Calculated properties

Calculations on an O vacancy near the interface of amorphous ZrO2 on amorphous SiO2 (4.7 Å into the amorphous ZrO2 from interface 2, at a site bonded to 2 Zr) with TASK (remark: one site in one model; shallow levels aren't counted; includes a wider rearrangement of the stack; a lower structure may be missing) yield a stable charge state at the a-ZrO2 VBM of 2 e and a thermodynamically stable charge state for EF at the a-ZrO2 CBM of 0.00 e.
Calculations on interstitial O near the a-ZrO2/a-Al2O3 interface (depth 4.3 Å in amorphous ZrO2 measured from interface 1, bonds to 1 O and 2 Zr in the +2 charge state and to 3 Zr in the -2 state) with TASK (remark: one site in one model; shallow levels aren't counted; its depth differs with its charge) yield a stable charge state at the a-ZrO2 VBM of 0.00 e and a thermodynamically stable charge state for EF at the a-ZrO2 CBM of -2 e.